{"formula": "w-Al0.67Sc0.33N(0001) capacitor (Pt(111) electrodes, shorted, V = 0)", "case": "8 cation planes thick, ordered alloy with zigzag chains of the rarer cation, fcc Pt strained to fit the film, abrupt single-domain model, polarized from bottom to top, with one added N atom in the layer of cation plane 3 from the bottom, one per 55 Å², neutral cell", "xc": "RPBE on r2SCAN+rVV10 geometries", "remark": "not checked against measurements", "ΔEf(added N), N2 reference at 0 K, uncorrected [eV]": 3.44}